DFT results

PET-MAD-S 1.6+D3(BJ) (machine-learned potential) gives AgAs$_{2}$Ga$_{3}$Se$_{2}$ [P$\bar{4}$m2, #115] ((110)-plane biaxial strain: +2.4%) (remark: without LO-TO splitting) a highest Γ-point phonon frequency of 271 cm⁻¹.
rVV10 gives In$_{4}$S$_{3}$Sb$_{2}$ [P$\bar{3}$m1, #164] a density of states N(E) averaged over approximately E$_{F}$ ± 0.2 eV of 0.433 states/eV per atom.
HSE06 predicts that As$_{2}$Ga$_{2}$In$_{5}$P$_{5}$ [R3m, #160] ((0001)-plane biaxial strain: +1.5%) has a lattice parameter a of 4.189 Å, a lattice parameter c of 70.40 Å, a volumetric mass density of 4.741 g/cm3, a mean nearest-neighbour distance of 2.501 Å, a shortest As–X distance (X in the first shell) of 2.536 Å and a d$_{max}$ from As to its first coordination shell of 2.647 Å.
r2SCAN gives As$_{5}$In$_{6}$P [P3m1, #156] a volumetric mass density of 5.406 g/cm3, a mean nearest-neighbour distance of 2.621 Å, a lattice parameter a of 4.286 Å, a lattice parameter c of 21.14 Å and a ⟨d⟩ from the In site to its 4 NNs of 2.631 Å.